Formula	Symmetry	System	Functional	Cell volume per atom [Å³/atom]
LaScAl2O6	P-3m1	-	PBEsol	11.8
Si5C4Ge	I-4	+0.5% biaxial strain in the (001) plane	rev-vdW-DF2	12.3
ordered Hf0.5Zr0.25Ti0.25Si	Pm	+3% biaxial strain parallel to (001)	r2SCAN	17.2
ZnVO2S	P4/mmm	-	PBE	13.7